Simulation summary

RbBi<sub>2</sub> in Fd-3m was studied in r²SCAN+rVV10, where its crystallographic density D<sub>x</sub> equals 7.67 g/cm3, its E<sub>hull</sub> (compound itself excluded from the hull) equals -54 meV per atom, its cohesive energy of the solid equals 2.35 eV atom⁻¹ and its D(E<sub>F</sub>) equals 0.40 per eV per atom.
Within B3LYP, AgCu<sub>15</sub>InB<sub>15</sub>S<sub>32</sub> in P-4 is found to have a crystallographic density D<sub>x</sub> of 3.99 g/cm3 and an E<sub>hull</sub> (compound itself excluded from the hull) of 88 meV per atom.
NdYb<sub>2</sub>Ag<sub>2</sub> in P4/mbm was studied in r2SCAN, where its crystallographic density D<sub>x</sub> equals 8.58 g/cm3, its E<sub>hull</sub> (compound itself excluded from the hull) equals 29 meV per atom and its D(E<sub>F</sub>) equals 1.08 per eV per atom.
Within r²SCAN+U, scheelite SrWO<sub>4</sub> is found to have a crystallographic density D<sub>x</sub> of 6.33 g/cm3 and an E<sub>hull</sub> (compound itself excluded from the hull) of -115 meV per atom. Measurements on it find a density of 6.35 g/cm³ (scheelite, calculated from X-ray cell).
Within r2SCAN, NaSrGaO3 in Pna21 is found to have a crystallographic density D<sub>x</sub> of 4.21 g/cm3, an E<sub>hull</sub> (compound itself excluded from the hull) of -6 meV per atom and a cohesive energy of the solid of 4.74 eV atom⁻¹.
MoAlSi in Pnma was studied in r2SCAN, where its crystallographic density D<sub>x</sub> equals 5.88 g/cm3, its E<sub>hull</sub> (compound itself excluded from the hull) equals 135 meV per atom, its cohesive energy of the solid equals 4.92 eV atom⁻¹ and its D(E<sub>F</sub>) equals 0.50 per eV per atom.
Ru3Pt in Pmma was studied in r2SCAN, where its crystallographic density D<sub>x</sub> equals 14.84 g/cm3, its E<sub>hull</sub> (compound itself excluded from the hull) equals 48 meV per atom, its cohesive energy of the solid equals 6.11 eV atom⁻¹ and its D(E<sub>F</sub>) equals 0.96 per eV per atom.
Co<sub>6</sub>GeSi in P-3m1 was studied in r2SCAN, where its crystallographic density D<sub>x</sub> equals 8.58 g/cm3, its E<sub>hull</sub> (compound itself excluded from the hull) equals 104 meV per atom, its cohesive energy of the solid equals 4.66 eV atom⁻¹ and its D(E<sub>F</sub>) equals 0.72 per eV per atom.
Within r²SCAN+rVV10, Hg<sub>3</sub>CdTe<sub>2</sub>S<sub>2</sub> in C2 is found to have a crystallographic density D<sub>x</sub> of 7.21 g/cm3, an E<sub>hull</sub> (compound itself excluded from the hull) of 58 meV per atom and a cohesive energy of the solid of 2.12 eV atom⁻¹.
Within r²SCAN+U, BiCoO<sub>4</sub> in I4<sub>1</sub>md is found to have a crystallographic density D<sub>x</sub> of 7.75 g/cm3.
Within r2SCAN, Ti5Nb4Pt6B18 in P-3m1 is found to have a crystallographic density D<sub>x</sub> of 9.68 g/cm3, an E<sub>hull</sub> (compound itself excluded from the hull) of 107 meV per atom, a cohesive energy of the solid of 6.65 eV atom⁻¹ and a D(E<sub>F</sub>) of 0.31 per eV per atom.
ZrCuGa in F-43m was studied in r2SCAN, where its crystallographic density D<sub>x</sub> equals 7.06 g/cm3, its E<sub>hull</sub> (compound itself excluded from the hull) equals 62 meV per atom, its cohesive energy of the solid equals 4.59 eV atom⁻¹ and its D(E<sub>F</sub>) equals 0.02 per eV per atom.
Within r²SCAN+rVV10, Sn2Nb2O7 in P1 is found to have a crystallographic density D<sub>x</sub> of 5.68 g/cm3, an E<sub>hull</sub> (compound itself excluded from the hull) of 44 meV per atom and a cohesive energy of the solid of 6.05 eV atom⁻¹.
Li16V3S11 in R-3m was studied in r²SCAN+rVV10, where its crystallographic density D<sub>x</sub> equals 2.27 g/cm3, its E<sub>hull</sub> (compound itself excluded from the hull) equals 43 meV per atom and its cohesive energy of the solid equals 3.92 eV atom⁻¹.
Within r2SCAN, Sr<sub>3</sub>V<sub>2</sub>O<sub>7</sub>(O<sub>2</sub>) in Cm is found to have a crystallographic density D<sub>x</sub> of 4.55 g/cm3, an E<sub>hull</sub> (compound itself excluded from the hull) of 78 meV per atom and a cohesive energy of the solid of 5.70 eV atom⁻¹.
Within r2SCAN, Lu<sub>2</sub>Y<sub>3</sub>Ge<sub>5</sub> in Cmcm is found to have a crystallographic density D<sub>x</sub> of 7.39 g/cm3, an E<sub>hull</sub> (compound itself excluded from the hull) of 4 meV per atom, a cohesive energy of the solid of 4.97 eV atom⁻¹ and a D(E<sub>F</sub>) of 0.42 per eV per atom.
Within r²SCAN+U, GaRhV<sub>2</sub>O<sub>8</sub> in C2/m is found to have a crystallographic density D<sub>x</sub> of 4.76 g/cm3 and an E<sub>hull</sub> (compound itself excluded from the hull) of -7 meV per atom.
Within r2SCAN, CoNi<sub>3</sub>GaGe<sub>3</sub> in Pm is found to have a crystallographic density D<sub>x</sub> of 8.23 g/cm3, a cohesive energy of the solid of 4.37 eV atom⁻¹ and a D(E<sub>F</sub>) of 0.307 per eV per atom.
Within r²SCAN+rVV10, Y<sub>7</sub>Ge<sub>6</sub>Se<sub>20</sub> in P2/m is found to have a crystallographic density D<sub>x</sub> of 4.83 g/cm3, an E<sub>hull</sub> (compound itself excluded from the hull) of 64 meV per atom, a cohesive energy of the solid of 4.53 eV atom⁻¹ and a D(E<sub>F</sub>) of 0.38 per eV per atom.
Within r²SCAN+rVV10, Ba<sub>5</sub>Bi<sub>3</sub>O in I4/mcm is found to have a crystallographic density D<sub>x</sub> of 6.40 g/cm3, an E<sub>hull</sub> (compound itself excluded from the hull) of 4 meV per atom and a cohesive energy of the solid of 3.99 eV atom⁻¹.
Within r²SCAN+rVV10, Cu<sub>11</sub>Cd<sub>6</sub>Sn<sub>5</sub>RuSiTe<sub>18</sub>Se<sub>6</sub> in P1 is found to have a crystallographic density D<sub>x</sub> of 6.00 g/cm3, an E<sub>hull</sub> (compound itself excluded from the hull) of 89 meV per atom, a cohesive energy of the solid of 3.23 eV atom⁻¹ and a D(E<sub>F</sub>) of 0.00 per eV per atom.
Within r²SCAN+rVV10, CdS in P6<sub>3</sub>/mmc is found to have a crystallographic density D<sub>x</sub> of 5.96 g/cm3 and a cohesive energy of the solid of 2.93 eV atom⁻¹. Experimentally, CdS (P63mc) has a density of 4.82 g/cm³ (300 K) and a cohesive energy of 131.6 kcal/mol, or 2.853 eV per atom.
Within r2SCAN, ThCo in Pm-3m is found to have a crystallographic density D<sub>x</sub> of 11.05 g/cm3, an E<sub>hull</sub> (compound itself excluded from the hull) of 135 meV per atom, a cohesive energy of the solid of 5.37 eV atom⁻¹ and a D(E<sub>F</sub>) of 0.63 per eV per atom.
Sr<sub>2</sub>ZnTaO<sub>5</sub>F in Pc was studied in r²SCAN+rVV10, where its crystallographic density D<sub>x</sub> equals 6.70 g/cm3 and its cohesive energy of the solid equals 5.99 eV atom⁻¹.
Pa2Sc6C7 in Fm-3m was studied in r2SCAN, where its crystallographic density D<sub>x</sub> equals 6.00 g/cm3, its E<sub>hull</sub> (compound itself excluded from the hull) equals 1 meV per atom, its cohesive energy of the solid equals 6.64 eV atom⁻¹ and its D(E<sub>F</sub>) equals 0.41 per eV per atom.
Within r2SCAN, PdTl2In in Cmce is found to have a crystallographic density D<sub>x</sub> of 10.71 g/cm3, an E<sub>hull</sub> (compound itself excluded from the hull) of 94 meV per atom, a cohesive energy of the solid of 2.86 eV atom⁻¹ and a D(E<sub>F</sub>) of 0.37 per eV per atom.
Ta<sub>3</sub>Ir in Pm-3n was studied in PBEsol, where its crystallographic density D<sub>x</sub> equals 18.25 g/cm3, its E<sub>hull</sub> (compound itself excluded from the hull) equals -116 meV per atom and its D(E<sub>F</sub>) equals 0.38 per eV per atom.
Within r2SCAN, CdBeO<sub>2</sub> in I-42d is found to have a crystallographic density D<sub>x</sub> of 6.15 g/cm3, an E<sub>hull</sub> (compound itself excluded from the hull) of 108 meV per atom and a cohesive energy of the solid of 4.65 eV atom⁻¹.
Bi2Li2RbSbSe3Te3 in R3m (no spin) was studied in r²SCAN+rVV10, where its crystallographic density D<sub>x</sub> equals 5.67 g/cm3, its cohesive energy of the solid equals 2.96 eV atom⁻¹ and its D(E<sub>F</sub>) equals 0.119 per eV per atom.
Ti<sub>3</sub>Au<sub>4</sub>N<sub>2</sub> in P-3m1 was studied in r2SCAN, where its crystallographic density D<sub>x</sub> equals 12.62 g/cm3, its cohesive energy of the solid equals 5.14 eV atom⁻¹ and its D(E<sub>F</sub>) equals 0.50 per eV per atom.
CsRhPtGe<sub>2</sub> in I-4m2 was studied in r2SCAN, where its crystallographic density D<sub>x</sub> equals 7.59 g/cm3, its cohesive energy of the solid equals 4.44 eV atom⁻¹ and its D(E<sub>F</sub>) equals 0.184 per eV per atom.
In<sub>2</sub>Si<sub>4</sub>O<sub>9</sub> in P6<sub>3</sub>/m was studied in r2SCAN, where its crystallographic density D<sub>x</sub> equals 4.34 g/cm3, its E<sub>hull</sub> (compound itself excluded from the hull) equals 141 meV per atom and its cohesive energy of the solid equals 5.73 eV atom⁻¹.